Computed values

Within DFT (LDA), a Mo-on-Ta substitution in NbTaLi₂O₆ (space group R3, #146) (1/4 substitution) (remark: doubtful: it includes the strain energy of another functional's geometry) is found to have a substitution energy of 3.67 eV.
Within PET-OMat-S (machine-learned potential), a Si-on-In substitution (site 2 of 3) in In₃GaO₆ (space group R3, #146) (1/12 substitution) is found to have a substitution energy of -1.79 eV.
Within PET-OMat-S (machine-learned potential), a Sn-on-As substitution in Ga₃AsSb₂ (space group I4̄m2, #119) (1/5 substitution) is found to have a substitution energy of 0.71 eV.
Bi substituting for Si (site 5 of 5) in HfSi5N8 (space group Pm) (1 in 15) was studied in DFT-r2SCAN (remark: doubtful: it includes the strain energy of another functional's geometry), where its substitution energy equals 7.67 eV.
Within PET-OMat-S (machine-learned potential), a Se-on-S substitution in V₅S₄ (space group I4/m, #87) (1/12 substitution) is found to have a substitution energy of 0.74 eV.
Within DFT (LDA), a Mn-on-Cr substitution (6-fold site) in dichromium pentafluoride (space group C2/c, #15) (1/8 substitution) is found to have a substitution energy of 0.03 eV.
A Ni-on-Au substitution (site 2 of 2) in Sn₂Ag₃Au₃ (space group Amm2, #38) (1/12 substitution) was studied in DFT-PBE (remark: doubtful), where its substitution energy equals 0.35 eV.
A Br-on-Se substitution (site 1 of 2) in lithium gallium diselenide (space group Pna2₁, #33) (1/16 substitution) was studied in DFT-PBEsol, where its substitution energy equals 0.76 eV.